First-principles data

- LiF(100), ligand transfer F* + SiFCl3 → Cl* + SiF2Cl2, which hands Cl to a top Li atom (originally bonded to 5 F), 1.18 nm² cell: transition-state theory on rev-vdW-DF2//r2SCAN+rVV10 (remark: r2SCAN+rVV10 missed its lab check on barriers; a lower path may exist; the saddle may be that of another motion) log10(rate/s⁻¹) per free site, from the gas at 1 Torr and 150 °C -7.0, log10(rate/s⁻¹) per free site, from the gas at 1 Torr and 250 °C -5.5, log10(rate/s⁻¹) per free site, from the gas at 1 Torr and 350 °C -4.5, log10 k (k in s⁻¹) at 150 °C, starting from the adsorbed state 1.6, log10 k (k in s⁻¹) at 250 °C, starting from the adsorbed state 3.5, log10 k (k in s⁻¹) at 350 °C, starting from the adsorbed state 4.8
- 4% biaxially tensile-strained free-standing ML 2H-WS₂ containing one Ta_W defect: rev-vdW-DF2 (remark: not checked against measurements) formation energy in the neutral charge state with bulk bcc Ta and bcc W as references -1.02 eV
- magnesium interstitial in amorphous Cu₅₀Zr₅₀, starting positions at the largest voids, after relaxation, mean over sites: DFT (r2SCAN) (remark: a learned potential made the glass) Bader charge of Mg at the transition state of the easiest hop 1.41 e, atomic volume of Mg from Bader analysis, saddle point of the easiest hop 6.5 Å3, Mg magnetic moment at the saddle point of the easiest hop 0 μ_B, distance between Mg and the closest neighboring atom at the saddle point of the lowest-barrier jump 2.44 Å
- Al vacancy near the interface of Si₃N₄ deposited on the polar faces of Al₀.₂₅Ga₀.₇₅N, interface 1, metal-polar (0001) surface of Al₀.₂₅Ga₀.₇₅N adjoining Si₃N₄: site 5.8 Å within Al₀.₂₅Ga₀.₇₅N, bonded to 4 N: hybrid DFT (HSE06) (remark: one site in one model; the defect moves or rebonds away from this site; this method missed its lab check) effective electron correlation energy, U_eff, of the defect in charge state +3 1.09 eV, effective electron correlation energy, U_eff, of the defect in charge state +2 -0.16 eV, effective electron correlation energy, U_eff, of the defect in charge state +1 0.02 eV, effective electron correlation energy, U_eff, of the defect in charge state 0 0.45 eV